Calculated properties

α-UO3 [P-3m1]; MACE-MPA-0+D3(BJ) (machine-learned potential); formation enthalpy: -3.11 eV per atom [measured: UO3 (orthorhombic): formation enthalpy -1223.8 kJ/mol (298 K)]
CaKAs [P4/nmm]; r2SCAN+D3(BJ) (remark: doubtful); directionally averaged hole effective mass (harmonic mean): 2.656 mₑ
Ag5Pt7 [P2/m], Zn_Ag center (next to 5 Ag and 7 Pt), 1/10 substitution; SOGGA (remark: doubtful: it includes the strain energy of another functional's geometry); ΔE_sub: -1.01 eV
chalcopyrite CdSnAs2 [I-42d], Li substituting for Sn, 1 in 8; HSE06 hybrid DFT; calculated largest E_g near the Fermi energy: 0.308 eV; calculated occupied-unoccupied gap: 0.000 eV [measured: undoped CdSnAs2 (chalcopyrite, I-42d): band gap 0.26 eV (0 K)]
Ga4In3TlC6 [Pm]; r2SCAN meta-GGA; D_calc: 6.904 g/cm³; ⟨d_NN⟩: 2.052 Å; lattice parameter along the a axis: 6.542 Å; unit-cell parameter b: 3.506 Å; c lattice constant: 9.826 Å; β angle of the conventional unit cell: 106.2 °
AlGa2N2P [Imm2], (100) surface plane, film thickness 8.5 Å; DFT (PBEsol); electron affinity χ: 3.90 eV
Pt2TaS3Se3 [P3m1], V_S⁰ center (site 2 of 3), 36-site supercell; r2SCAN+D3(BJ); mean radial shift ⟨Δr⟩ of the defect's first neighbours (negative if inward): 0.042 Å; maximum host-atom displacement: 0.084 Å
LaSrSi4 [I-4m2], (100) surface plane, film thickness 8.7 Å; r2SCAN+SOC (remark: doubtful: it includes the strain energy of another functional's geometry); E_surf: 1.01 J/m^2
Ga2B4As3Sb3 [P3m1], V_Ga⁰ center (next to 3 As and 1 Sb), relative to the pure elements, supercell of 36 atoms; SevenNet-0 (machine-learned potential); defect formation energy: 0.83 eV
YRu2 [P63/mmc], (10-10) surface, 9.0 Å film; r2SCAN meta-GGA; vacuum work function: 3.07 eV
ScZrP2 [R-3m], (11-20) surface, 7.4 Å film; HSE06 hybrid DFT; vacuum work function: 3.91 eV
WVNb2 [Fm-3m]; DFT (PBEsol) (remark: without LO-TO splitting); highest-frequency Γ mode without LO–TO splitting: 252 cm^-1